Simulation summary

r²SCAN gives a (10-2)-oriented Sc4TiTaMo4C10 surface (space group #10) a surface formation energy of 2.3 J m-2.

r²SCAN gives a (0001)-oriented Y2CS surface (space group #194) a surface formation energy of 1.5 J m-2.

r²SCAN predicts that the (011) surface of Be7GeN6 (space group C222) has a surface formation energy of 1.9 J m-2.

r2SCAN+D4 predicts that a (2-11)-oriented C2H6B2F2 surface (space group #2) has a surface formation energy of 0.1 J m-2.